Simulation summary

With r2SCAN, we obtain for a neutral vacant oxygen site (Va<sub>O</sub>) in Bi<sub>2</sub>KRbO<sub>6</sub> (R3) a total magnetic moment change ΔM upon vacancy formation of 0.00 μB. Calculations on a neutral vacant oxygen site (Va<sub>O</sub>) in 2H-barium nickelate (P6<sub>3</sub>/mmc) with r2SCAN+U yield a total magnetic moment change ΔM upon vacancy formation of 0.00 μB.